ordered In₀.₂₅Ga₀.₇₅Sb₀.₂₅As₀.₇₅ (Amm2), external pressure of 1 GPa | r2SCAN | V/N: 25 Å3/atom
ordered Mg₀.₅CdZn₀.₅SO (Pm) | PBE0-1/3 | V/N: 18 Å3/atom